Crystal	Space group	System	Theory	Remark	Enthalpy of formation [eV per atom]	experimental value
delta-tripotassium hexafluoroaluminate	-	started as Immm	PET-MAD-S 1.6+D3(BJ) (machine-learned potential)	-	-3.48	K3AlF6 (I41/a): formation enthalpy = -795 kcal/mol (298 K)
CoFeZr<sub>2</sub>	P4/mmm, No. 123	-	rMS-RPBEl	doubtful: it includes the strain energy of another functional's geometry	-0.29	-
P<sub>2</sub>Pt<sub>2</sub>Sr	I4/mmm, No. 139	-	r2SCAN	-	-0.80	-
SeTi<sub>3</sub>	Cmcm, No. 63	-	PBEsol	-	-0.71	-